Computed values

Crystal & Space group & Method & Average DOS within approximately ±0.4 eV of the Fermi level [states/eV per atom] \\
\hline
SrPdSi & P213 & r2SCAN meta-GGA & 0.286 \\
B2 TiRu & Pm-3m & vdW-DF3-opt1 & 0.309 \\